Calculated properties

We ran RPBE//r2SCAN+rVV10 on the reaction Hf* + SiCl4(g) → [1 Si in Hf's place]* + HfCl4(g) at a top Hf atom (originally bonded to 5 O) on bare amorphous HfO2 (1.19 nm² cell) (remark: not checked against measurements; one patch of a glass that a learned potential made) and found that its ΔE of the conversion reaction is -0.45 eV.
When the reaction Zn* + GaCl3(g) → [1 Ga in Zn's place, with 1 Cl adsorbed]* + ZnCl2(g) at a top Zn atom (originally bonded to 3 O) on bare (10-10) face of hexagonal wurtzite ZnO (surface area of 1.34 nm² per cell) is calculated with ωB97M-V//r2SCAN+rVV10 (remark: not checked against measurements), the ΔE of the conversion reaction is -1.48 eV.